band alignment in DD-RSH-CAM (as a correction to r2SCAN+rVV10) predicts that Ba2HgO2Cl2(001) (space group C2/m) (against: GaAs) has a barrier for electrons from GaAs by DD-RSH-CAM of 2.92 eV, a barrier for holes from GaAs by DD-RSH-CAM of 2.26 eV and a limiting barrier from GaAs by DD-RSH-CAM of 2.26 eV.